r2SCAN run on Al6Pd4NbHf5 (Amm2) (remark: doubtful: the cell and its end members may not have kept one structure) finished: energy of mixing ΔE_mix (reference states: Hf3Pd2Al3 and Nb3Pd2Al3, both in space group P-62m) = 5.198 meV/atom